DFT results

According to hybrid DFT (HSE06), RuPtZnAl (F-43m) has a mean density of states in a window of roughly ±0.4 eV centred on EF of 0.237 states/eV per atom. At the r²SCAN+SOC level, tetragonal U2SbN2 (I4/mmm, #139) shows a mean density of states in a window of roughly ±0.4 eV centred on EF of 0.795 states/eV per atom, a highest spin moment of any atom of 1.496 Bohr magnetons and a maximum absolute local orbital moment of 1.218 Bohr magnetons. According to MS-PBEl, rhombohedral W2TiSi2C5 (R3m, #160) has a mean density of states in a window of roughly ±0.4 eV centred on EF of 0.375 states/eV per atom. At the DFT-PBEsol level, a neutral molybdenum antisite on the palladium site (Mo_Pd) in orthorhombic Hf3Mo2Pd (Cmmm, #65) (simulation box of 24 atoms) shows a mean density of states in a window of roughly ±0.4 eV centred on EF of 1.077 states/eV per atom. According to DFT (r2SCAN), substitutional niobium on the tantalum site (Nb_Ta) in trigonal ZrTaSe2Te2 (P-3m1, #164) (dopant: Nb, 14.3%) (remark: doubtful: the cells may differ in a second way, such as a distortion that only some of them made, so their differences needn't come from the stated change) has a mean density of states in a window of roughly ±0.4 eV centred on EF of 0.381 states/eV per atom. At the DFT-PBEsol level, substitutional molybdenum on the aluminum site (Mo_Al) (next to 8 Al and 3 Mn) in γ2-Mn5Al8 (substituted fraction x = 1/16) (remark: doubtful) shows a mean density of states in a window of roughly ±0.4 eV centred on EF of 0.686 states/eV per atom, a degree of spin polarisation around EF of -2.47 %, a total magnetization of the cell of 0.272 Bohr magnetons and a highest spin moment of any atom of 1.324 Bohr magnetons. According to r²SCAN+SOC, trigonal Ti10Ga6C (P-31m, #162) has a mean density of states in a window of roughly ±0.4 eV centred on EF of 0.841 states/eV per atom. At the DFT (r2SCAN) level, Ca3Pd2Au (Cmmm) shows a mean density of states in a window of roughly ±0.4 eV centred on EF of 0.343 states/eV per atom. According to hybrid DFT (HSE06), substitutional nickel on the gold site (Ni_Au) in tetragonal Zr3Au (P4/mmm, #123) (substituted fraction x = 1/8) has a mean density of states in a window of roughly ±0.4 eV centred on EF of 0.662 states/eV per atom. At the optB88-vdW level, trigonal Hf4Pd4Te15Cl (P3m1, #156) shows a mean density of states in a window of roughly ±0.4 eV centred on EF of 0.397 states/eV per atom. According to DFT (r2SCAN), hexagonal Hf6Zr2Mn (P-62m, #189) has a mean density of states in a window of roughly ±0.4 eV centred on EF of 1.076 states/eV per atom. According to hybrid DFT (HSE06), a neutral silver antisite on the aluminum site (Ag_Al) (site 1 of 2) in hexagonal Ag2Al (P-62m, #189) (simulation box of 27 atoms) (remark: doubtful) has a mean density of states in a window of roughly ±0.4 eV centred on EF of 0.170 states/eV per atom. At the r²SCAN+SOC level, substitutional osmium on the ruthenium site (Os_Ru) in trigonal Ta2Ru (P-3m1, #164) (substituted fraction x = 1/12) shows a mean density of states in a window of roughly ±0.4 eV centred on EF of 0.426 states/eV per atom. At the SG4 level, substitutional zirconium on the hafnium site (Zr_Hf) in hexagonal HfTiAsP (P-6m2, #187) (substituted fraction x = 1/8) shows a mean density of states in a window of roughly ±0.4 eV centred on EF of 0.343 states/eV per atom. At the DFT-PBEsol level, tetragonal Ba2RhPdGa (P4/nmm, #129) shows a mean density of states in a window of roughly ±0.4 eV centred on EF of 0.446 states/eV per atom. At the WC level, tetragonal Nb5S4 (I4/m, #87) shows a mean density of states in a window of roughly ±0.4 eV centred on EF of 0.514 states/eV per atom. At the AM05 level, HfCuZn (P31m) shows a mean density of states in a window of roughly ±0.4 eV centred on EF of 0.635 states/eV per atom. According to DFT (r2SCAN), a neutral native sodium interstitial (Na_i) in O3-type NaTiS2 (simulation box of 28 atoms) has a mean density of states in a window of roughly ±0.4 eV centred on EF of 0.549 states/eV per atom. According to DFT (r2SCAN), a neutral H interstitial in RuRh2 (P-3m1) (27-atom cell) has a mean density of states in a window of roughly ±0.4 eV centred on EF of 1.039 states/eV per atom. According to WC, Ag substituting for Pt in MgPt2In (P4/mmm) (1 in 16) has a mean density of states in a window of roughly ±0.4 eV centred on EF of 0.346 states/eV per atom. At the DFT-PBEsol level, a neutral Sb interstitial in MgLa2Ni3Sb4 (P-4m2) (30-atom cell) shows a mean density of states in a window of roughly ±0.4 eV centred on EF of 0.447 states/eV per atom. According to DFT-PBEsol, a neutral nickel-site vacancy (V_Ni) (site 2 of 4) in rhombohedral Ca3LaNi8 (R3m, #160) (simulation box of 36 atoms) has a mean density of states in a window of roughly ±0.4 eV centred on EF of 0.766 states/eV per atom. At the r²SCAN+SOC level, a neutral yttrium-site vacancy (V_Y) (next to 2 Cu and 5 Pd) in orthorhombic Y4Pd3Cu (Pmm2, #25) (simulation box of 32 atoms) shows a mean density of states in a window of roughly ±0.4 eV centred on EF of 0.660 states/eV per atom. At the r²SCAN+D3(BJ) level, substitutional niobium on the tantalum site (Nb_Ta) in trigonal TaSn3S7Se (P3m1, #156) (substituted fraction x = 1/4) shows a mean density of states in a window of roughly ±0.4 eV centred on EF of 0.184 states/eV per atom. According to MS-PBEl, Pt2AgTe3 (P-3m1) has a mean density of states in a window of roughly ±0.4 eV centred on EF of 0.349 states/eV per atom. According to DFT (LDA), a neutral palladium-site vacancy (V_Pd) in tetragonal Y5PdCu4 (P4/mmm, #123) (simulation box of 40 atoms) has a mean density of states in a window of roughly ±0.4 eV centred on EF of 0.782 states/eV per atom. At the rVV10+U level, substitutional nitrogen on the oxygen site (N_O) in tetragonal UOTe (P4/nmm, #129) (substituted fraction x = 1/8) shows a mean density of states in a window of roughly ±0.4 eV centred on EF of 0.235 states/eV per atom, a degree of spin polarisation around EF of -2.02 %, a total magnetization of the cell of 16.2 Bohr magnetons and a highest spin moment of any atom of 1.708 Bohr magnetons. According to DFT-PBEsol, substitutional iron on the platinum site (Fe_Pt) in orthorhombic HfIrPtNi (Pmmm, #47) (substituted fraction x = 1/8) has a mean density of states in a window of roughly ±0.4 eV centred on EF of 0.659 states/eV per atom, a degree of spin polarisation around EF of -13.43 %, a total magnetization of the cell of 4.765 Bohr magnetons and a highest spin moment of any atom of 2.383 Bohr magnetons. At the DFT (LDA) level, a neutral nickel-site vacancy (V_Ni) (next to 6 Ga and 4 Ni) in monoclinic ScNi5Ga7 (C2, #5) (simulation box of 26 atoms) (remark: doubtful: the average over energy may be far from the value at the Fermi level itself, and can even change the other way) shows a mean density of states in a window of roughly ±0.4 eV centred on EF of 0.525 states/eV per atom. At the rMGGAC level, cubic SrSiS3 (Pm-3m, #221) shows a mean density of states in a window of roughly ±0.4 eV centred on EF of 0.335 states/eV per atom. According to r²SCAN+SOC, a neutral antimony-site vacancy (V_Sb) in hexagonal Ti7Nb3Ga3Sb3 (P-62m, #189) (simulation box of 32 atoms) (remark: doubtful: the average over energy may be far from the value at the Fermi level itself, and can even change the other way) has a mean density of states in a window of roughly ±0.4 eV centred on EF of 0.843 states/eV per atom. At the hybrid DFT (HSE06) level, a neutral cadmium-site vacancy (V_Cd) in tetragonal CdSn2Te3 (I4/mmm, #139) (simulation box of 30 atoms) shows a mean density of states in a window of roughly ±0.4 eV centred on EF of 0.243 states/eV per atom.